Computed values

formula & space group & system & functional & remark & result & expt. \\
\hline
Y$_3$In$_2$N$_5$ & R$\bar{3}$m, No. 166 & - & AM05 & - & electron band mass 0.49 m_e & - \\
LaGa$_2$ & P6/mmm, No. 191 & - & GGA-PBEsol & without LO-TO splitting & highest optical phonon frequency at Γ 249 cm⁻¹ & - \\
Zr$_2$Fe$_2$NiSi$_4$ & Cmce, No. 64 & - & GGA-PBE & - & a-axis lattice constant 5.249 Å; b 13.88 Å; lattice parameter c 6.796 Å & - \\
ordered Sn$_{0.5}$Ge$_{0.5}$O$_2$ & Pmn2$_1$, No. 31 & - & MACE-MPA-0+D3(BJ) (machine-learned potential) & - & cell volume per atom 11.0 A^3/atom & - \\
ordered Hf$_{1.5}$Ti$_{1.5}$C$_2$ & P3m1, No. 156 & pressurized to 8 GPa & r²SCAN & - & D(E) averaged from about 0.2 eV below to about 0.2 eV above E$_F$ 0.367 states/eV per atom & - \\
VNbCN & P3m1, No. 156 & +3% isotropic strain within the (0001) plane & r²SCAN & - & cell volume per atom 10.3 A^3/atom & - \\
ordered Mg$_{0.5}$Cd$_{0.25}$Zn$_{0.25}$O & P4/mmm, No. 123 & - & LDA & - & theoretical band-gap energy 0.24 eV & - \\
Rb$_4$PtPdC$_4$ & P$\bar{3}$m1, No. 164 & -1.5% isotropic strain within the (0001) plane & PBE0@PBE & - & theoretical band-gap energy 3.10 eV & - \\
ordered In$_{0.5}$Ga$_{0.5}$Se & R3m, No. 160 & +3% (0001) biaxial strain, out-of-plane dimension fixed & PET-OMat-S+D3(BJ) (machine-learned potential) & without LO-TO splitting & highest optical phonon frequency at Γ 247 cm⁻¹ & - \\
scandium(III) selenide & R$\bar{3}$m, No. 166 & - & PBE+D3(BJ) & - & ρ 4.663 g/cc; mean NN distance 2.641 Å; a-axis lattice constant 3.821 Å; lattice parameter c 27.62 Å; mean Sc-site bond distance (CN = 6) 2.709 Å & Sc2Se3 (Sc2S3 type, orthorhombic, Fddd): density 4.55 g/cm³ (298 K) \\
MgSn$_3$O$_4$ & Pm, No. 6 & - & PW91 & - & harmonic mean of the directional hole effective masses 0.928 m_e & - \\
ordered In$_{0.25}$Ga$_{0.75}$Se$_{0.5}$S$_{0.5}$ & P3m1, No. 156 & pressurized to 1 GPa & PBE+D4 & - & theoretical band-gap energy 0.94 eV & - \\
InPS$_4$ & I$\bar{4}$, No. 82 & -1.5% isotropic strain within the (100) plane & MACE-MPA-0 (machine-learned potential) & - & strain energy E$_s$ 1.470 meV/atom; half-trace of the in-plane stress tensor (compression negative) -0.636 GPa & - \\
NaCrMn$_3$O$_8$ & P$\bar{1}$, No. 2 & - & GGA-PBE & doubtful: it includes the strain energy of another functional's geometry & ΔH$_f$ -1.84 eV per atom & - \\
YLu$_2$ScO$_6$ & R3, No. 146 & +0.5% isotropic strain within the (11$\bar{2}$0) plane & r²SCAN & - & electron band mass 0.54 m_e & - \\
Ag$_2$CuSn & Pmn2$_1$, No. 31 & - & TPSS & - & D(E) averaged from about 0.2 eV below to about 0.2 eV above E$_F$ 0.252 states/eV per atom & - \\
Cd2Bi2Se5 & P-3m1 & - & rev-vdW-DF2 & - & lowest zone-centre optic mode frequency (negative when imaginary) 28.67 cm⁻¹ & - \\
Ta$_2$WGe$_3$ & Cmcm, No. 63 & - & GGA-PBEsol & - & ρ 12.46 g/cc; mean NN distance 2.551 Å; a-axis lattice constant 5.102 Å; b 15.91 Å; lattice parameter c 5.014 Å; mean Ge-site bond distance (CN = 6) 2.612 Å & - \\
HfSn3S6Se2 & Cm & - & MACE-MPA-0 (machine-learned potential) & - & bulk modulus B 33 GPa & - \\
SrCaRu2O6 & I-42m & at 12 GPa & GGA-PBEsol & - & cell volume per atom 10.9 A^3/atom & - \\
ZrGeO4 & P21/m & at 6 GPa & r²SCAN & - & theoretical band-gap energy 4.35 eV & - \\
MnCo2NiAl4 & Pmmm & P4/mmm order & WC & - & D(E) averaged from about 0.4 eV below to about 0.4 eV above E$_F$ 0.553 states/eV per atom; DOS spin polarization near E$_F$ -25.51 %; highest spin magnetic moment among all atomic sites 1.404 Bohr magnetons & - \\
CdSnS$_2$ & R3m, No. 160 & -1.5% axial strain in the [1$\bar{1}$00] direction & LDA & - & strain energy E$_s$ 0.651 meV/atom; longitudinal stress in uniaxial tension (+) or compression (−) -0.546 GPa & - \\
1T-palladium ditelluride & - & -0.8% isotropic strain within the (0001) plane & MACE-MPA-0 (machine-learned potential) & - & strain energy E$_s$ 1.007 meV/atom; half-trace of the in-plane stress tensor (compression negative) -0.800 GPa & - \\
V$_4$Ni$_3$AgO$_{12}$ & C2/m, No. 12 & - & PBE+U & - & cell volume per atom 10.2 A^3/atom & - \\
ordered In$_{0.5}$Al$_{1.5}$O$_3$ & R3, No. 146 & - & SCAN & - & ΔH$_f$ -2.97 eV per atom & - \\
NaNbCl6 & - & sheet & r²SCAN & - & electron band mass 2.11 m_e & - \\
YIn2BN4 & I4/mmm & - & r²SCAN & - & harmonic mean of the directional hole effective masses 0.233 m_e & - \\
BSi2N & Pmm2 & - & AM05 & - & cell volume per atom 10.8 A^3/atom & - \\
langasite-type Sr$_3$Ga$_3$Si$_2$TaO$_{14}$ & - & - & GGA-PBE & doubtful: it includes the strain energy of another functional's geometry & ΔH$_f$ -2.75 eV per atom & - \\
Fe$_3$Co$_3$Si$_2$ & R3m, No. 160 & -1.5% isotropic strain within the (0001) plane & GGA-PBEsol & doubtful & D(E) averaged from about 0.2 eV below to about 0.2 eV above E$_F$ 0.473 states/eV per atom; DOS spin polarization near E$_F$ -8.44 % & - \\
NbSI$_2$ & - & isolated sheet & r²SCAN & - & ionization potential 5.48 eV & - \\